{"formula": "Na2ZrS3", "sg": "C2/m", "xc": "r²SCAN", "mean Bader basin volume (Na) [Å³]": 9.0, "mean Bader basin volume (Zr) [Å³]": 12.5, "mean Bader basin volume (S) [Å³]": 31.8}
{"formula": "Sc3CuZn3", "sg": "Imm2, no. 44", "xc": "r²SCAN", "mean Bader basin volume (Sc) [Å³]": 12.8, "mean Bader basin volume (Cu) [Å³]": 19.2, "mean Bader basin volume (Zn) [Å³]": 22.6}
{"formula": "Ni7Ga", "sg": "P-6m2", "xc": "r²SCAN", "mean Bader basin volume (Ni) [Å³]": 10.8, "mean Bader basin volume (Ga) [Å³]": 10.9}
{"formula": "C7H10O6", "sg": "P2_1, no. 4", "xc": "r2SCAN+rVV10", "mean Bader basin volume (C) [Å³]": 6.6, "mean Bader basin volume (H) [Å³]": 5.0, "mean Bader basin volume (O) [Å³]": 15.2}
{"formula": "Sc3PdS", "sg": "Cmcm", "xc": "r²SCAN", "mean Bader basin volume (Sc) [Å³]": 13.2, "mean Bader basin volume (Pd) [Å³]": 35.1, "mean Bader basin volume (S) [Å³]": 25.0}
{"formula": "Rh7In3", "sg": "C2/m", "xc": "r²SCAN", "mean Bader basin volume (Rh) [Å³]": 16.0, "mean Bader basin volume (In) [Å³]": 14.0}
{"formula": "HfRhAu2", "sg": "Cmcm, no. 63", "xc": "r²SCAN", "mean Bader basin volume (Hf) [Å³]": 12.4, "mean Bader basin volume (Rh) [Å³]": 17.2, "mean Bader basin volume (Au) [Å³]": 18.9}
{"formula": "Mg2RhAu5", "sg": "Pbam", "xc": "r²SCAN", "mean Bader basin volume (Mg) [Å³]": 5.4, "mean Bader basin volume (Rh) [Å³]": 18.5, "mean Bader basin volume (Au) [Å³]": 20.6}